First-principles data

Within DFT-r2SCAN, the Mn-Ir compound MnIr₅ in C2/m is found to have a magnetisation with spins free to turn of 0.00 T and a lead of the lowest order, collinear or not, over parallel spins of 122 meV per magnetic atom.